Simulation summary

Ta5Ti3C8 (R3m), Nb substituting for Ta (site 3 of 5), 6.67% Nb by r²SCAN+SOC => density of electronic states g(E) within roughly 0.4 eV on either side of the Fermi level 0.278 states/eV per atom
1T-VS2 (P-3m1), Cd substituting for V, 1 in 9 by rVV10 => density of electronic states g(E) within roughly 0.4 eV on either side of the Fermi level 0.698 states/eV per atom, spin polarisation of the electronic states near the Fermi level 35.87 %, total magnetization of the cell 5.256 Bohr magnetons, largest local magnetic moment (spin contribution) 0.843 Bohr magnetons
Sn2SbTeSe3 (C2) by PBEsol => density of electronic states g(E) within roughly 0.4 eV on either side of the Fermi level 0.333 states/eV per atom, mixing energy relative to Sn2SbSe4 and Sn2SbTe4 in the Fdd2 structure 0.707 meV/atom
Sc2CoSiGe (C2/m), Sc-site Zr (Zr_Sc) (6-fold site), 1 in 12 by HISS => density of electronic states g(E) within roughly 0.4 eV on either side of the Fermi level 0.376 states/eV per atom
δ-AuSn, Sn-site Y (Y_Sn), 25% Y by revTPSS => density of electronic states g(E) within roughly 0.4 eV on either side of the Fermi level 0.430 states/eV per atom
HfTa2MoC3 (R3m), Ta-site Ti (Ti_Ta) (site 1 of 2), 1 in 8 by r2SCAN => density of electronic states g(E) within roughly 0.4 eV on either side of the Fermi level 0.292 states/eV per atom
ZnCu3Sn3SiP8 (C2) by HSE06 => density of electronic states g(E) within roughly 0.4 eV on either side of the Fermi level 0.353 states/eV per atom
Ir2Zn2B (P4/mbm) by r2SCAN => density of electronic states g(E) within roughly 0.4 eV on either side of the Fermi level 0.311 states/eV per atom
La2RuPt3P4 (P-4m2), neutral P self-interstitial (P_i), 30-atom cell by r²SCAN+SOC => density of electronic states g(E) within roughly 0.4 eV on either side of the Fermi level 0.347 states/eV per atom
Hf5ZrN6 (Cm) by r²SCAN+D3(BJ) => density of electronic states g(E) within roughly 0.4 eV on either side of the Fermi level 0.229 states/eV per atom
NbMo2Pt (P4_2/mmc), Mo-site Ta (Ta_Mo), 1 in 16 by PBEsol => density of electronic states g(E) within roughly 0.4 eV on either side of the Fermi level 1.077 states/eV per atom
Zr8GaCo3 (P422) by TM => density of electronic states g(E) within roughly 0.4 eV on either side of the Fermi level 1.276 states/eV per atom